Task: estimate the HSE06 result for Cr₃PtAu₄ in P2/m (uniaxially strained by -1.2% along [100]).
Answer: calculated band-gap energy 0.00 eV